Computed values

Formula  Space group  System  Theory  Remark  Result
Ga6PAs4Sb  No. 8  neutral Ga interstitial (Ga_i), 36-atom supercell, elemental reference states  r2SCAN  doubtful  energy of formation 2.6 eV
Mg3Si2  No. 96  -  PET-MAD-S 1.6 (machine-learned potential)  -  C11 52.60 GPa; C12 55.08 GPa; C13 55.02 GPa; C33 91.37 GPa; C44 27.80 GPa
MgScPd4Ga2  No. 166  (10-10) face, 6.4 Å thick layer  HSE06  doubtful: it includes the strain energy of another functional's geometry  specific surface energy 1.4 J/m²
In3AsSb2  No. 1  -  PBEsol  -  near-Fermi-level density of states (DOS, window half-width ≈ 0.4 eV) 0.415 states/eV per atom
ZrCo4P2  No. 136  -  PBEsol  -  unit-cell parameter a 6.815 Å; lattice parameter c 3.492 Å; theoretical density 7.963 g cm⁻³; mean nearest-neighbor separation 2.274 Å; shortest interatomic distance 2.209 Å
BaSnS3  No. 62  (0 0 1) face, 7.3 Å thick layer  r2SCAN+D3(BJ)  -  E_vac − E_VBM 4.7 eV
Ba2Sr2Ge2AsSe7  No. 1  middle one of the dopant pairs  r2SCAN  doubtful: the reference from which the result counts may be unsound  defect–defect interaction energy (negative if attractive) -0.539 eV
Ta5CrC6  No. 2  neutral vacancy on the C sublattice (V_C) (next to 1 Cr and 5 Ta), calculated in a cell of 36 atoms  PBEsol+DMFT  -  highest long-lived on-site d-electron moment in the paramagnetic (PM) phase 1.659 Bohr magnetons; largest unscreened (instantaneous) d-shell local moment 2.413 Bohr magnetons
YSc2In3N6  P4/mmm  La substituting for Y, 1 in 4  PBEsol  -  substitution energy E_sub 2.2 eV
Mg4TeS3  No. 38  -  PBEsol  -  average volume per atom 26 A^3/atom
TiRh3  No. 221  -  HISS  -  near-Fermi-level density of states (DOS, window half-width ≈ 0.4 eV) 0.533 states/eV per atom
SrCu4Ga4  I4/m  -  PET-OMat-S (machine-learned potential)  -  C44 17.05 GPa; ν (Hill average) 0.342
MgBeHg4S6  No. 8  -  r2SCAN  -  theoretical density 6.172 g cm⁻³; mean nearest-neighbor separation 2.345 Å; unit-cell parameter a 6.962 Å; unit-cell edge length b 12.03 Å; lattice parameter c 6.603 Å; angle between the a and c axes of the conventional cell 90.17 deg
Zr3N2  No. 160  (11-20) face, 8.0 Å thick layer  r2SCAN  -  work function Φ 3.3 eV
Cs4Sn2BrCl3I4  No. 12  -  HSE06  -  theoretical density 3.875 g cm⁻³; mean nearest-neighbor separation 3.210 Å; unit-cell parameter a 8.050 Å; unit-cell edge length b 19.35 Å; lattice parameter c 8.050 Å; angle between the a and c axes of the conventional cell 91.26 deg
BaRhBiO6  No. 149  (11-20) face, 5.4 Å thick layer  BEEF-vdW  -  highest spin magnetic moment among all atomic sites 0.000 Bohr magnetons
Ba2La2CoTe2O12  No. 148  -  PBEsol  -  bulk modulus B0 107 GPa
Au3Ag2  I4/mmm  (110) surface, 4.0 Å film  HSE06  doubtful: it includes the strain energy of another functional's geometry  specific surface energy 1.0 J/m²
PtO2  Pa-3  (111) surface, 8.5 Å film  r2SCAN  -  work function Φ 6.9 eV
AuSn3  No. 5  neutral vacancy on the Au sublattice (V_Au) (site 3 of 3), calculated in a cell of 32 atoms  PBEsol  -  near-Fermi-level density of states (DOS, window half-width ≈ 0.4 eV) 0.451 states/eV per atom
In5GaP6  No. 21  neutral vacancy on the P sublattice (V_P) (next to 1 Ga and 3 In), 24-atom supercell, elemental reference states  HSE06  doubtful: it includes the strain energy of another functional's geometry  energy of formation 2.9 eV
LaIrO4  P21/c  (001) surface, 7.4 Å film  PBEsol  -  specific surface energy 1.0 J/m²
Ba3CaMg  Cmcm  (001) surface, 6.2 Å film  HSEsol  -  near-Fermi-level density of states (DOS, window half-width ≈ 0.2 eV) 0.987 states/eV per atom
BaLaFeNbO6  No. 82  -  r2SCAN  doubtful: the run may have ended in a false, metastable or unconverged electronic or spin state  near-Fermi-level density of states (DOS, window half-width ≈ 0.4 eV) 0.278 states/eV per atom; highest spin magnetic moment among all atomic sites 3.701 Bohr magnetons
CdSnSe2  No. 2  neutral interstitial H (H_i), 24-atom supercell, elemental reference states  r2SCAN+D3(BJ)  -  energy of formation 1.5 eV
Mg2Ni3As  No. 194  (10-10) face, 8.6 Å thick layer  HSEsol  -  calculated E_gap 0.0 eV
Y2Ni6B  No. 225  -  PBEsol  -  wavenumber of the lowest-lying optical phonon at the Brillouin zone centre (negative if imaginary) 80.91 cm-1
Sn3AsTe2  No. 12  (0 0 1) face, 13.1 Å thick layer  PBEsol  -  near-Fermi-level density of states (DOS, window half-width ≈ 0.2 eV) 0.450 states/eV per atom
Zr2Ti5N7  No. 139  substitutional W impurity at the Ti site (W_Ti) (site 3 of 3), 20% W doping  WC  -  near-Fermi-level density of states (DOS, window half-width ≈ 0.4 eV) 0.456 states/eV per atom
K6CuSi2O8  No. 2  substitutional P impurity at the O site (P_O) (site 4 of 4), 1-in-16 replacement  PBEsol+DMFT  -  highest long-lived on-site d-electron moment in the paramagnetic (PM) phase 0.814 Bohr magnetons; largest unscreened (instantaneous) d-shell local moment 0.925 Bohr magnetons
HfZrS2Te2  No. 10  two-dimensional structure, 2L  r2SCAN+D3(BJ)  -  mean nearest-neighbor separation 2.654 Å; vertical distance between the top and bottom atoms 10.26 Å; average spacing between adjacent layers 6.501 Å
FeBi2F8  No. 12  -  PBEsol  -  wavenumber of the lowest-lying optical phonon at the Brillouin zone centre (negative if imaginary) 71.74 cm-1